{"compound": "bare θ-TaN(0001), Ta termination", "system": "ordered monolayer of the amine C10H6F17N (R-NH2 → RNH2*, R = 1H,1H,2H,2H-perfluorodecyl), 3.36 molecules per nm², 1 per cell", "method": "rev-vdW-DF2", "remark": "this kind of calculation missed its lab check; such changes were mostly too negative", "change in work function on coating [eV]": -1.41}
{"compound": "bare NiAl(110)", "system": "ordered monolayer of the carboxylic acid C13H26O2 (R-COOH → RCOO* + ½ H2, R = dodecyl), 3.46 molecules per nm², 2 per cell", "method": "rev-vdW-DF2", "remark": "this kind of calculation missed its lab check; such changes were mostly too negative", "change in work function on coating [eV]": -1.58}
{"compound": "pristine Ta(110)", "system": "ordered monolayer of the phosphonic acid C18H39O3P (R-PO(OH)2 → RPO3* + H2, R = octadecyl), 3.72 molecules per nm², 2 per cell", "method": "BEEF-vdW on rev-vdW-DF2 geometries", "remark": "this kind of calculation missed its lab check; such changes were mostly too negative", "change in work function on coating [eV]": -2.58}
{"compound": "unmodified RuAl (110) surface", "system": "ordered monolayer of the phosphonic acid C2H7O3P (R-PO(OH)2 → RPO3H* + ½ H2, R = ethyl), 3.19 molecules per nm², 2 per cell", "method": "BEEF-vdW on rev-vdW-DF2 geometries", "remark": "this kind of calculation missed its lab check; r2SCAN+rVV10's magnetism here may be an artefact; such changes were mostly too negative", "change in work function on coating [eV]": -1.38}
{"compound": "bare MgO(100)", "system": "ordered monolayer of the amine C4H11N (R-NH2 → RNH2*, R = butyl), 3.25 molecules per nm², 2 per cell", "method": "optB88-vdW on rev-vdW-DF2 geometries", "remark": "this kind of calculation missed its lab check; such changes were mostly too negative", "change in work function on coating (the step in the vacuum level, with no band bending) [eV]": -1.11}
{"compound": "pristine Ag(111)", "system": "ordered monolayer of the alkyne C12H5F17 (R-C≡CH → RCC* + ½ H2, R = 1H,1H,2H,2H-perfluorodecyl), 2.78 molecules per nm², 1 per cell", "method": "rev-vdW-DF2", "remark": "this kind of calculation missed its lab check; such changes were mostly too negative", "change in work function on coating [eV]": 0.27}
{"compound": "pristine Co(0001)", "system": "ordered monolayer of the alcohol C10H5F17O (R-OH → RO* + ½ H2, R = 1H,1H,2H,2H-perfluorodecyl), 3.81 molecules per nm², 2 per cell", "method": "optB88-vdW on rev-vdW-DF2 geometries", "remark": "this kind of calculation missed its lab check; such changes were mostly too negative; noisy by about 0.05 eV", "change in work function on coating [eV]": 0.34}
{"compound": "uncoated rutile-phase TiO2(110)", "system": "ordered monolayer of the alcohol C12H26O (R-OH → RO* + H*, R = dodecyl, H* on a surface anion), 2.61 molecules per nm², 1 per cell", "method": "rev-vdW-DF2", "remark": "this kind of calculation missed its lab check; sensitive to the slab's thickness; such changes were mostly too negative", "change in work function on coating (the step in the vacuum level, with no band bending) [eV]": -1.29}
{"compound": "bare rutile GeO2(110)", "system": "ordered monolayer of the sulfonic acid C8H18O3S (R-SO3H → RSO3* + H*, R = octyl, H* on a surface anion), 4.2 molecules per nm², 3 per cell", "method": "r2SCAN+rVV10 on rev-vdW-DF2 geometries", "remark": "this kind of calculation missed its lab check; sensitive to the slab's thickness; such changes were mostly too negative; not every molecule is bonded to the surface", "change in work function on coating (the step in the vacuum level, with no band bending) [eV]": -1.73}
{"compound": "bare WC(0001), ending in W", "system": "ordered monolayer of the phosphonic acid C6H7O3P (R-PO(OH)2 → RPO3H* + ½ H2, R = phenyl), 3.42 molecules per nm², 1 per cell", "method": "r2SCAN+rVV10 on rev-vdW-DF2 geometries", "remark": "this kind of calculation missed its lab check; such changes were mostly too negative", "change in work function on coating [eV]": -2.97}
{"compound": "pristine Rh(111)", "system": "ordered monolayer of the carboxylic acid C13H10O2 (R-COOH → RCOO* + ½ H2, R = biphenyl-4-yl), 4.6 molecules per nm², 2 per cell", "method": "BEEF-vdW on rev-vdW-DF2 geometries", "remark": "this kind of calculation missed its lab check; such changes were mostly too negative", "change in work function on coating [eV]": -1.76}